DFT results

Ba₂Ge₅Si₃O₁₈ (P6̄, #174) by r2SCAN shifted to the HSE06 gap -> optical absorption edge at 1 μm⁻¹ (direct transitions only) 6.09 eV, calculated onset–gap separation (E_onset − E_gap) 0.75 eV, optical absorption edge at 10 μm⁻¹ (direct transitions only) 6.71 eV, α_dir(589 nm) 0.00 per μm, ideal solar cell efficiency η (thickness L = 0.5 μm, direct absorption) 0.0 %
InPd₂La₅ (I4/mcm, #140) by r2SCAN -> volume 30 Å³/atom